[DFT (r2SCAN)] CaMgSi (calcium magnesium silicide) in Pnma, #62, (001) facet, top layer Ca, then Si, from the bulk band edges: electron affinity χ = 2.25 eV
[r2SCAN+U] (100)-oriented NiTi₂O₅ surface in Cmcm, #63, top layer NiTi₂O₅, then NiTi₂O₅, from the bulk band edges: electron affinity χ = 3.82 eV
[DFT (r2SCAN)] (101̄)-oriented ordered Mg₀.₅Hg₀.₅S surface in Cm, #8, top layer S, then MgHgS, from the bulk band edges: electron affinity χ = 4.86 eV
[r2SCAN+U] (100)-oriented Mn₂Si(P₂O₇)₂ surface in C2/c, #15, top layer Mn, then O, from the bulk band edges: electron affinity χ = 1.53 eV
[r2SCAN+rVV10] (201̄)-oriented Tl₂Sn₂S₃ surface in C2/c, #15, top layer TlSnS, then S, from the bulk band edges: electron affinity χ = 3.71 eV
[DFT (r2SCAN)] (010)-oriented thortveitite-type magnesium pyrophosphate surface, top layer Mg, then 2 O, from the bulk band edges: electron affinity χ = 0.52 eV
[r2SCAN+rVV10] (112̄)-oriented C₁₀H₈Br₄CdN₂ surface in P2₁/c, #14, top layer Br (out of HBr₂), then Cd, HBr₂ and N, from the bulk band edges: electron affinity χ = 3.38 eV
[hybrid DFT (HSE06)] GaS2 in P-1, (11-1) surface, ending in S over Ga, from the bulk band edges: electron affinity χ = 4.58 eV
[hybrid DFT (HSE06)] CaSeO3 in P21/c, (001) surface, ending in O over Ca, from the bulk band edges: electron affinity χ = 0.77 eV
[r2SCAN+rVV10] (110)-oriented Cu₂MgSnTe₄ surface in I4̄2m, #121, top layer MgSnTe₂, then Cu₂Te₂, from the bulk band edges: electron affinity χ = 4.71 eV
[hybrid DFT (HSE06)] (001)-oriented baddeleyite-type scandium oxyfluoride surface, top layer O, then F, from the bulk band edges: electron affinity χ = 2.42 eV
[DFT (r2SCAN)] (100)-oriented Cu₂ZnO₄ surface in Fd3̄m, #227, top layer half a layer of Zn, then 2 O, from the bulk band edges: electron affinity χ = 5.77 eV